DFT results

lead(II) squarate (space group P4/mmm, tetragonal) by DFT-r2SCAN -> V/N 14.1 Å^3/atom
LiSe (space group P63/mmc) by DFT-r2SCAN -> V/N 19.3 Å^3/atom
indium zirconium sulfide (InZrS2) (space group P-6m2, hexagonal) by DFT-r2SCAN -> V/N 23.9 Å^3/atom
Ca2LiNS (space group P4/mmm, tetragonal) by DFT-r2SCAN -> V/N 17.5 Å^3/atom
ordered Cs0.5Na0.5IF2 (space group C2/c, monoclinic) by r2SCAN+rVV10 -> V/N 23.1 Å^3/atom
yttrium niobium telluride (Y4NbTe5) (space group I4/m, tetragonal) by DFT-r2SCAN -> V/N 28.6 Å^3/atom
BiLaO2Se (space group I4mm, tetragonal) by DFT-r2SCAN -> V/N 19.6 Å^3/atom
AlBrCl4 (space group P2/c, monoclinic) by rev-vdW-DF2 -> V/N 25.9 Å^3/atom